Formula	Space group	System	Functional	Remark	Result
Cu2BeSnS4	I-42m	Mg on Cu's site	HSE06	further charges may be stable	(1+/0) level relative to the valence band maximum 1.13 eV; (1+/0) level's depth below the conduction band minimum 0.03 eV
BaB2Se4	Cccm	Be on B's site	r2SCAN+rVV10 with HSE06 band edges	further charges may be stable	number of unpaired electrons (q = 0) 1; number of unpaired electrons (q = -1) 0.00
antifluorite Na₂S	No. 225	S self-interstitial (Sᵢ)	r2SCAN with HSE06 band edges	further charges may be stable	zero-phonon transition energy for hole capture by the q = -2 defect 2.70 eV; Franck–Condon shift for hole capture at charge -2 0.63 eV; average phonon energy ⟨ħω⟩ for hole trapping at a defect of charge -2 26 meV; lower limit of the Huang-Rhys parameter for hole capture at q = -2 24.2; crossing-point barrier for nonradiative multiphonon hole capture by the center in charge state -2 1.70 eV; emission peak energy for radiative hole capture in charge state -2 2.07 eV
ordered Mg₀.₂₅Cd₀.₇₅Se	No. 215	neutral Mg vacancy (VMg), Mg-rich conditions	r2SCAN+rVV10	-	change in total magnetic moment 0.0 Bohr magnetons